Computed values

compound, space group, system, method, formation enthalpy [eV atom⁻¹], experiment
Cs2AgVS4, Fddd, -, DFT (r2SCAN), -1.15, -
As4S3, P21/m, -, r²SCAN+rVV10, -0.12, -
trigonal Mo36Se43, P3, -, DFT (r2SCAN), -0.54, -
TlCu4S3, P4/mmm, -, DFT (r2SCAN), -0.31, -
orthorhombic Fe7N2, C222_1, -, DFT (r2SCAN), -0.01, -
CaO2, I4/mmm, -, r²SCAN+rVV10, -2.15, formation enthalpy = -157.5 kcal/mol
MgNi2VW2O12, P2/c, -, DFT (r2SCAN), -2.13, -
rhombohedral Ba3Cr2S6, R-3c, -, DFT (r2SCAN), -1.80, -
cubic Zr, Fm-3m, no spin, DFT (r2SCAN), 0.07, -
beta-CuAlO2, -, -, DFT (r2SCAN), -2.09, -
monoclinic LiCu3ZnSi2S7, Cc, -, DFT (r2SCAN), -0.74, -
ZrAl8C7, R-3m, -, DFT (r2SCAN), -0.32, -